Compound	Symmetry	Case	Theory	Remark	Result
zinc-blende InAs	F-43m	Si on As's site, charge -1, no free-carrier scattering, 1e20 defects/cm³, 300 K, relaxation-time approximation	PBEsol (partly with r2SCAN force constants) + T-matrix and Boltzmann transport	the same calculation in r2SCAN missed its lab check on dopants that give free carriers; the defect's scattering is probably a little low; the host's gap nearly or wholly closes in this functional	phonon frequency (below which 50% of the heat is carried) 0.97 THz; phonon mean free path (below which 50% of the heat is carried) 330 nm
gas-phase reaction SiMe3(vinyl) → SiMe3 + vinyl	-	-	a collision-limit estimate on ωB97M-V//PBE0-D3(BJ)	not checked against measurements	log10 of an upper bound on the high-pressure rate constant in s⁻¹ (200 °C) -27.9; log10 of an upper bound on the high-pressure rate constant in s⁻¹ (300 °C) -19.7; log10 of an upper bound on the high-pressure rate constant in s⁻¹ (400 °C) -13.9
the gas-phase reaction MoCl4(PMe3)2 + H2 → MoHCl3(PMe3)2 + HCl	-	-	transition-state theory on ωB97M-V//PBE0-D3(BJ)	not checked against measurements; oxidative addition wasn't searched	log10 of the rate per molecule in s⁻¹ under 100 Pa of the co-reactant (200 °C) -7.4; log10 of the rate per molecule in s⁻¹ under 100 Pa of the co-reactant (300 °C) -5.4; log10 of the rate per molecule in s⁻¹ under 100 Pa of the co-reactant (400 °C) -4.1
polar orthorhombic hafnium oxide	Pca21, #29	Mo_i, using elemental reference phases for the atomic chemical potentials	rev-vdW-DF2 with HSE06 band edges	a lower state may be missing; not checked against measurements	formation energy with Fermi level in mid gap 5.41 eV; most stable charge with Fermi level in mid gap 2 e
1T-HfSe2 monolayer, free-standing, with adjacent upper-face and lower-face Se vacancies at minimum separation and one Bi atom	-	TS for passing through the sheet	r2SCAN+rVV10	the spin state depends on the k-mesh	Hirshfeld moment of Bi 0.00 μB; net spin moment 1 μB
CO on clean W(110)	-	molecularly adsorbed at 0.88 per nm²	RPBE	-	shortest bond from adsorbate C to surface W 2.01 Å
amorphous InGaZnO4 (cooled at 270 K/ps)	-	O atom (bonded to 1 Ga and 3 Zn; 3.82 Å from the defect) at interstitial H (charge -1; as a hydroxyl; nearest metals In at 2.5 Å, In at 2.5 Å, In at 2.8 Å, Zn at 2.8 Å and In at 3.0 Å)	HSE06 on r2SCAN geometries	such values missed their lab check; a learned potential made the glass; metals trap two of the electrons, and in HSE06 such forms are almost never as stable as charge +1	quadrupole coupling C_Q of ¹⁷O 1.97 MHz
pre-reactive complex for the protonolysis reaction WO2Cl2 + N2H4 → WO2(NH2NH)Cl + HCl in the gas phase	-	in the singlet electronic state	ωB97X-D3(BJ)	-	H-Cl distance (bond that the reaction forms) 2.83 Å; H-Cl Mayer bond order (bond that the reaction forms) 0.00